Within HSE06+D3(BJ), Hf2TiSe3S3 (space group P1) (at 4.5 GPa) is found to have a theoretical direct band gap of 1.171 eV.

Within HSE, HfNbSi2C4 (space group P3m1) (-0.75% biaxial strain in the (0001) plane) (remark: without LO-TO splitting) is found to have a highest-frequency Γ mode without LO–TO splitting of 833 1/cm.

Within GGA-PBEsol, CGeSi₂ (space group P4̄m2, No. 115) (-1.5% [100] uniaxial strain) is found to have a density of states within about 0.2 eV of the Fermi energy of 0.148 states/eV per atom, an E(ε) − E(0) of 0.990 meV atom⁻¹ and a uniaxial stress (tension positive) of -1.261 GPa.

Au₂CuNiSn₂ (space group Immm, No. 71) was studied in PET-OMat-S (machine-learned potential) (remark: without LO-TO splitting), where its highest-frequency Γ mode without LO–TO splitting equals 178 1/cm.